According to RPBE//r2SCAN+rVV10, the etch step (*Si)2(*SiCl)CCl + HCl(g) → (*Si)(*SiCl)CHCl + *SiCl (HCl breaking the C-Si back bond; C in place of the reacting Si atom) on Si(100)-(2×1):Cl with one Cl per dimer atom (simulation box with 1.18 nm² in-plane area) (remark: r2SCAN+rVV10 missed its lab check on barriers; a higher saddle may lie on the way) has a barrier height ΔE‡ above the adsorbed pre-reaction complex of 2.43 eV, a ΔETS vs. isolated reactants of 2.49 eV, a reverse barrier of 1.83 eV and a ΔE‡_overall (maximum of Ej − Ei with state j after state i) of 2.49 eV.
According to r2SCAN+rVV10, the etch step *ReBr + *Br → ReBr2(g) (the Re is an adatom, and takes Br from the terrace) on (0001) surface of rhenium carrying 3.8 Br per nm² on the terrace (periodic surface cell, 1.05 nm² in area) (remark: not checked against measurements; a higher saddle may lie on the way) has a kinetic barrier of 0.46 eV and a reverse barrier height referenced to the adsorbed products of 0.04 eV.
At the PBE0-D3(BJ) on r2SCAN+rVV10 geometries level, the reaction Si-N + HF → Si-F + H-N of one molecule with one Si-N bond in hydrogenated amorphous silicon carbonitride (SiCN:H) with 21% H (modelled as Si46N32C26H28) (at the bond with the lowest transition state found) (remark: barely checked against measurements; the glass is a bond-switching model; this glass's gap and easiest reactions may be those of defects; probably about 0.2 eV too low, to judge by coupled cluster on molecules) shows a ΔE‡ relative to the molecule's lowest minimum beside the bond of 0.27 eV.
According to optB88-vdW//r2SCAN+rVV10, the reaction CHO2* + H2O → HCOOH + OH* at a full inhibitor layer of HCOOH (bound by HCOOH + OH* → CHO2* + H2O; 4.1 per nm²) on amorphous SiO₂ surface with an OH density of 4.1 nm⁻² (1.45 nm² of surface per supercell) (remark: r2SCAN+rVV10 missed its lab check on layers' densities and losses; one patch of a glass that a learned potential made; the reference surface relaxed to a lower form; the slab has a lower form) has a barrier height measured from the adsorbed state of 0.39 eV, a saddle-point energy relative to the isolated reactants of -0.19 eV, an adsorbed-product state energy with respect to the isolated reactants of -0.77 eV, a reaction energy to the fully separated products, referenced to the separated reactants of -0.20 eV and a by-product desorption energy of 0.56 eV.
At the HSE06-D3(BJ)//r2SCAN+rVV10 level, the reaction CH3* + H* → CH4(g) (recombinative desorption) at two neighbouring top atoms (Ga-CH3 and Ga-H) on H-terminated In₀.₂₅Ga₀.₇₅N(0001) apart from the reaction site (H-covered to 0.75 monolayer, 1.11 nm² periodic surface cell) (remark: r2SCAN+rVV10 missed its lab check on barriers; one random arrangement of the alloy) shows a ΔE‡ of 2.56 eV and an Eb,rev referenced to the adsorbed products of 0.68 eV.
According to rev-vdW-DF2//r2SCAN+rVV10, the reaction aniline → NHPh* + H* (by N-H scission) on bare amorphous Al2O3 (1.11 nm² cell) (remark: r2SCAN+rVV10 missed its lab check on barriers; one patch of a glass that a learned potential made) has a barrier height measured from the adsorbed state of 0.85 eV and a saddle-point energy relative to the isolated reactants of -0.77 eV.
At the r2SCAN+rVV10 level, the etch step (*N)2(*NH)Si(OH) + HF(g) → (*N)2(*NH)SiF + H2O(g) (HF replacing OH) on β-phase Si₃N₄ (0001) surface functionalized with NH₂ at 6.0 groups/nm² and NH at 6.0 groups/nm² (simulation box with 1.50 nm² in-plane area) (remark: this method missed its lab check on barriers) shows a barrier height ΔE‡ above the adsorbed pre-reaction complex of 1.65 eV, a ΔETS vs. isolated reactants of 0.92 eV and a reverse activation barrier with respect to the adsorbed final state of 1.73 eV.
At the HSE06-D3(BJ)//r2SCAN+rVV10 level, the reaction SiH2Cl2(g) → SiHCl2* + H* (dissociative adsorption; SiHCl2 goes to the As atom and H to the Si atom) at the two atoms of one dimer (bare Si and bare As) on 2×1-reconstructed clean Si(001) (slab model with a 2.36 nm² lateral cell) (remark: r2SCAN+rVV10 missed its lab check on barriers; its electronic state is in doubt) shows a ΔE‡ (from the adsorbed state) of 0.81 eV, an energy of the transition state above the separated reactants of 0.17 eV, a reverse barrier of 1.59 eV and an overall barrier height, largest energy difference between any state and a later, higher one of 0.81 eV.
At the rev-vdW-DF2 on r2SCAN+rVV10 geometries level, the reaction Si-Si + H2 → Si-H + H-Si of one molecule with one Si-Si bond in H₁₂Si₁₀₈ model of a-Si:H with 10% H (attack on Si bonded to 4 Si at one representative 2.44 Å bond, displacing Si bonded to 4 Si at 99°, 107° and 132° to the breaking bond) (remark: barely checked against measurements; a learned potential made the glass; other bonds change too; probably about 0.2 eV too low, to judge by coupled cluster on molecules; the highest of 4 saddles) shows a ΔE‡ relative to the molecule's lowest minimum beside the bond of 1.89 eV.
At the ωB97M-V//r2SCAN+rVV10 level, the etch step Cl2(g) → Cl (on 1 Hf and 1 O) + Cl (on 1 Hf) (Cl2 breaking its Cl-Cl bond) on bare a-HfO₂ (periodic surface cell, 1.19 nm² in area) (remark: not checked against measurements; one patch of a glass that a learned potential made) shows a barrier height measured from the adsorbed state of -0.01 eV, a ΔETS (relative to the separated reactants) of -0.64 eV and a reverse barrier of 0.91 eV.
At the r2SCAN+rVV10 level, the etch step HBr(g) → Br (on 2 La) + H (on 1 O) (HBr splitting its H-Br bond, starting over La and O) on bare h-La₂O₃(0001) slab (periodic surface cell, 1.20 nm² in area) (remark: not checked against measurements; no saddle was found; the barrier from the intact adsorbed state is unknown) shows an ETS − EIS of 0.00 eV.
According to PBE0-D3(BJ) on r2SCAN+rVV10 geometries, the reaction Si-C + H2 → Si-H + H-C of one molecule with one Si-C bond in H-free a-SiO_xC_y with 9 at.% C (cell composition Si₄₂C₁₀O₆₄) (at the bond with the lowest TS energy found) (remark: barely checked against measurements; the glass is a bond-switching model; probably about 0.2 eV too low, to judge by coupled cluster on molecules) has a ΔE‡ relative to the molecule's lowest minimum beside the bond of 1.57 eV.
According to RPBE//r2SCAN+rVV10, the reaction SiHCl3(g) → SiHCl2* + Cl* (dissociative adsorption) at the two atoms of one dimer (bare Si and bare Si) on H-precovered Si(001)-(2×1), reaction site excepted, with one Ge atom as the nearest non-bonded top-layer neighbour of like type (slab model with a 2.36 nm² lateral cell) (remark: r2SCAN+rVV10 missed its lab check on barriers) has a ΔE‡ (from the adsorbed state) of 0.29 eV, an energy of the transition state above the separated reactants of 0.43 eV, a reverse barrier of 1.93 eV and an overall barrier height, largest energy difference between any state and a later, higher one of 0.43 eV.
According to rev-vdW-DF2//r2SCAN+rVV10, the reaction N-H* + RuCp2 → N-Ru(C5H5)* + CpH (RuCp2 = bis(cyclopentadienyl)ruthenium) on AlN(0001) with a mixed 3:1 NH₂:NH₃ termination, one group on every top Al atom (1.00 nm² of surface per supercell) (remark: r2SCAN+rVV10 missed its lab check on barriers; the polar slab has an unscreened field) has a barrier height measured from the adsorbed state of 3.55 eV and a saddle-point energy relative to the isolated reactants of 3.09 eV.
At the ωB97M-V//r2SCAN+rVV10 level, the reaction O-H* + HfCl4 → O-HfCl3* + HCl on amorphous TiO₂ surface with an OH density of 4.1 nm⁻² (1.46 nm² of surface per supercell) (remark: r2SCAN+rVV10 missed its lab check on barriers; one patch of a glass that a learned potential made) shows a barrier height measured from the adsorbed state of 0.78 eV and a saddle-point energy relative to the isolated reactants of -1.44 eV.
At the HSE06-D3(BJ)//r2SCAN+rVV10 level, the reaction C5H7O2* + H2O → Hacac + OH* at a full inhibitor layer of acetylacetone (enol) (bound by Hacac + OH* → C5H7O2* + H2O; 2.8 per nm²) on wurtzite-structure (B4) CoO(0001) with 5.7 bridging OH per nm², standing in for the native oxide of cobalt (1.40 nm² of surface per supercell) (remark: r2SCAN+rVV10 missed its lab check on layers' densities and losses; a higher saddle may lie on the way; a lower path may exist; includes a rearrangement of the surface; the saddle may be that of another motion) shows a barrier height measured from the adsorbed state of 1.61 eV.
According to rev-vdW-DF2 on r2SCAN+rVV10 geometries, the reaction Si-O + NH3 → Si-NH2 + H-O of one molecule with one Si-O bond in porous OSG (SiCOH) with CH3/Si = 2/3 (Si₂₇C₁₈O₄₅H₅₄ cell) (at the bond with the lowest TS energy found) (remark: barely checked against measurements; the glass is a bond-switching model; probably about 0.2 eV too low, to judge by coupled cluster on molecules) has a ΔE‡ relative to the molecule's lowest minimum beside the bond of 0.95 eV.
According to rev-vdW-DF2//r2SCAN+rVV10, the reaction O-H* + InCl3 → O-InCl2* + HCl (first ligand exchange) on hydroxylated rutile SnO2(110), with 4.7 terminal OH and 4.7 bridging OH per nm² (1.29 nm² cell) (remark: r2SCAN+rVV10 missed its lab check on barriers; other bonds change too; sensitive to the slab's thickness) has a ΔE‡ (from the adsorbed state) of 0.93 eV, an energy of the transition state above the separated reactants of -0.43 eV, an Eb,rev referenced to the adsorbed products of 0.05 eV and an overall activation energy, largest rise from any state to a later one, with desorption included of 1.11 eV.
According to ωB97M-V//r2SCAN+rVV10, the reaction GaCl3(g) + H* → GaCl2* + HCl(g) (exchange with a surface group; the molecule's Cl atom bonds to the surface group's H atom, and the rest of the molecule stays on the surface) at a surface Ga atom on H-covered GaN(0001) (H on three top atoms in four, 1.05 nm² cell) (remark: not checked against measurements; a lower path may exist) has a ΔE‡ (from the adsorbed state) of 1.92 eV, an energy of the transition state above the separated reactants of 0.28 eV and an Eb,rev referenced to the adsorbed products of 1.41 eV.
According to r2SCAN+rVV10, the reaction triazole → C2H2N3* + H* (by C-H scission; triazole = 1,2,4-triazole) on bare Cu(111) slab (0.88 nm² of surface per supercell) (remark: this method missed its lab check on barriers) has a barrier height measured from the adsorbed state of 1.10 eV and a saddle-point energy relative to the isolated reactants of 0.15 eV.
At the RPBE//r2SCAN+rVV10 level, the reaction SiH4(g) → SiH3* + H* (dissociative adsorption; SiH3 goes to the Sn atom and H to the Ge atom) at the two atoms of one dimer (bare Ge and bare Sn) on 2×1-reconstructed clean Ge(001) (slab model with a 2.56 nm² lateral cell) (remark: r2SCAN+rVV10 missed its lab check on barriers; the saddle covers only part of the step) shows a ΔE‡ (from the adsorbed state) of 0.57 eV and an energy of the transition state above the separated reactants of 0.66 eV.
At the r2SCAN+rVV10 level, the ligand transfer O* + NbF5 → O-NbF4* + F*, which hands F to a top Cu atom (originally bonded to 3 O) on CuO(111) at zero adsorbate coverage (periodic surface cell, 1.39 nm² in area) (remark: not checked against measurements; a higher saddle may lie on the way; r2SCAN+rVV10 distorts this crystal's cell) shows a barrier height measured from the adsorbed state of 0.49 eV, a ΔETS (relative to the separated reactants) of -1.93 eV and a reverse barrier of 0.24 eV.
At the optB88-vdW//r2SCAN+rVV10 level, the reaction MoCl4* + H2 → MoHCl3* + HCl on hydroxylated monoclinic ZrO2(-111), with 4.5 bridging OH per nm², carrying the product of MoCl5 → MoCl4* + Cl* (1.33 nm² cell) (remark: not checked against measurements; an unconfirmed saddle; the precursor's own reaction is doubtful; the reference surface relaxed to a lower form) shows a barrier height measured from the adsorbed state of 1.43 eV and a saddle-point energy relative to the isolated reactants of 1.29 eV.
According to r2SCAN+rVV10, the reaction B2H6(g) → BH3* + BH3(g) (dissociative adsorption) at two bonded surface atoms (bare Ge and bare Ge) on otherwise H-terminated Ge(110) (slab model with a 1.36 nm² lateral cell) (remark: this method missed its lab check on barriers; the products lie above the transition state; the saddle covers only part of the step) has a ΔE‡ (from the adsorbed state) of 0.45 eV, an energy of the transition state above the separated reactants of 0.16 eV and an overall activation energy, largest rise from any state to a later one, with desorption included of 1.33 eV.